Ta3AgS6 in P63/mcm
functional: r2SCAN
average net Bader charge per Ag atom: 0.57 e
average net Bader charge per Ta atom: 1.80 e
average net Bader charge per S atom: -1.00 e

W3Gd2O12 in Pbcn
functional: r2SCAN
average net Bader charge per Gd atom: 2.31 e
average net Bader charge per W atom: 2.99 e
average net Bader charge per O atom: -1.13 e

Gd2ZnTiO6 in P21/c
functional: r2SCAN
average net Bader charge per Gd atom: 2.17 e
average net Bader charge per Zn atom: 1.36 e
average net Bader charge per Ti atom: 2.31 e
average net Bader charge per O atom: -1.33 e

Hg4Li3RbBr12 in R32
functional: r²SCAN+rVV10
average net Bader charge per Rb atom: 0.87 e
average net Bader charge per Li atom: 0.91 e
average net Bader charge per Hg atom: 0.70 e
average net Bader charge per Br atom: -0.53 e

AgRuF7 in P21/c
functional: r²SCAN+rVV10
average net Bader charge per Ag atom: 1.34 e
average net Bader charge per Ru atom: 2.53 e
average net Bader charge per F atom: -0.55 e

RuRhBaO6 in P312
functional: r2SCAN
average net Bader charge per Ba atom: 1.71 e
average net Bader charge per Rh atom: 1.75 e
average net Bader charge per Ru atom: 2.18 e
average net Bader charge per O atom: -0.94 e

NiF3 in R-3
functional: r²SCAN+U
average net Bader charge per Ni atom: 1.75 e
average net Bader charge per F atom: -0.58 e

Cd5(AsO4)3Cl in P63/m
functional: r2SCAN
average net Bader charge per Cd atom: 1.41 e
average net Bader charge per As atom: 2.79 e
average net Bader charge per O atom: -1.23 e
average net Bader charge per Cl atom: -0.62 e

Gd3IO8 in Cmcm
functional: r2SCAN
average net Bader charge per Gd atom: 2.21 e
average net Bader charge per I atom: 3.68 e
average net Bader charge per O atom: -1.29 e

Ru6Ti5Zr in Immm
functional: r2SCAN
average net Bader charge per Zr atom: 1.54 e
average net Bader charge per Ti atom: 1.45 e
average net Bader charge per Ru atom: -1.46 e

Au7Pd4 in P-1
functional: r2SCAN
average net Bader charge per Pd atom: 0.08 e
average net Bader charge per Au atom: -0.05 e

Rb2TaI8 in C2/m
functional: r²SCAN+rVV10
average net Bader charge per Rb atom: 0.84 e
average net Bader charge per Ta atom: 1.92 e
average net Bader charge per I atom: -0.45 e

Y4N2Se2S in C2/m
functional: r2SCAN
average net Bader charge per Y atom: 1.99 e
average net Bader charge per N atom: -1.85 e
average net Bader charge per Se atom: -1.41 e
average net Bader charge per S atom: -1.46 e

PuMgCaN3 in P21/m
functional: r2SCAN
average net Bader charge per Ca atom: 1.44 e
average net Bader charge per Mg atom: 1.70 e
average net Bader charge per Pu atom: 2.04 e
average net Bader charge per N atom: -1.73 e

Ni5MgAs3 in Cmcm
functional: r2SCAN
average net Bader charge per Mg atom: 1.64 e
average net Bader charge per Ni atom: -0.01 e
average net Bader charge per As atom: -0.53 e

CoSr2AsN in P4/mmm
functional: r2SCAN
average net Bader charge per Sr atom: 1.41 e
average net Bader charge per Co atom: 0.30 e
average net Bader charge per As atom: -1.54 e
average net Bader charge per N atom: -1.58 e

Ta2Eu4Na2K2O13 in C2/c
functional: r2SCAN
average net Bader charge per K atom: 0.85 e
average net Bader charge per Na atom: 0.87 e
average net Bader charge per Eu atom: 2.07 e
average net Bader charge per Ta atom: 2.83 e
average net Bader charge per O atom: -1.34 e

Re2Te3Se in P-1
functional: r²SCAN+rVV10
average net Bader charge per Re atom: 0.39 e
average net Bader charge per Te atom: -0.12 e
average net Bader charge per Se atom: -0.43 e

ZnK2Cl2F2 in I4/mmm
functional: r2SCAN
average net Bader charge per K atom: 0.86 e
average net Bader charge per Zn atom: 1.39 e
average net Bader charge per Cl atom: -0.74 e
average net Bader charge per F atom: -0.82 e

VAg3O4 in Pmn21
functional: r2SCAN
average net Bader charge per Ag atom: 0.69 e
average net Bader charge per V atom: 2.22 e
average net Bader charge per O atom: -1.07 e

Sc3PS2 in P-3m1
functional: r2SCAN
average net Bader charge per Sc atom: 1.66 e
average net Bader charge per P atom: -1.86 e
average net Bader charge per S atom: -1.57 e

Al2FeTa3C in Fd-3m
functional: r2SCAN
average net Bader charge per Ta atom: 0.94 e
average net Bader charge per Fe atom: -2.53 e
average net Bader charge per Al atom: 0.90 e
average net Bader charge per C atom: -2.09 e

C8H12HgN2S2 in C2/c
functional: r²SCAN+rVV10
average net Bader charge per N atom: -1.11 e
average net Bader charge per H atom: 0.16 e
average net Bader charge per Hg atom: 0.59 e
average net Bader charge per C atom: 0.03 e
average net Bader charge per S atom: -0.27 e

Ba5Pd2Zn5 in C2/m
functional: r2SCAN
average net Bader charge per Ba atom: 1.12 e
average net Bader charge per Pd atom: -1.13 e
average net Bader charge per Zn atom: -0.67 e

InPt5As in P4/mmm
functional: r2SCAN
average net Bader charge per Pt atom: -0.33 e
average net Bader charge per In atom: 1.18 e
average net Bader charge per As atom: 0.45 e

Np3CdRb2S8 in Cm
functional: r²SCAN+rVV10
average net Bader charge per Rb atom: 0.85 e
average net Bader charge per Cd atom: 1.00 e
average net Bader charge per Np atom: 2.05 e
average net Bader charge per S atom: -1.11 e

WNaKF6 in P-31c
functional: r²SCAN+U
average net Bader charge per K atom: 0.92 e
average net Bader charge per Na atom: 0.91 e
average net Bader charge per W atom: 2.73 e
average net Bader charge per F atom: -0.76 e

In2KBr3 in I4/mmm
functional: r²SCAN+rVV10
average net Bader charge per K atom: 0.84 e
average net Bader charge per In atom: 0.71 e
average net Bader charge per Br atom: -0.75 e

Sn4Cu4Pr3 in Immm
functional: r2SCAN
average net Bader charge per Pr atom: 1.44 e
average net Bader charge per Cu atom: -0.33 e
average net Bader charge per Sn atom: -0.76 e

Fe15Ti2Y2 in R-3m
functional: r2SCAN
average net Bader charge per Y atom: 1.64 e
average net Bader charge per Ti atom: 1.10 e
average net Bader charge per Fe atom: -0.36 e

NaH3Se2O6 in P21/c
functional: r2SCAN
average net Bader charge per Na atom: 0.90 e
average net Bader charge per H atom: 0.65 e
average net Bader charge per Se atom: 2.08 e
average net Bader charge per O atom: -1.17 e

Ba5Sr2Au in Cmc21
functional: r2SCAN
average net Bader charge per Ba atom: 0.26 e
average net Bader charge per Sr atom: 0.43 e
average net Bader charge per Au atom: -2.10 e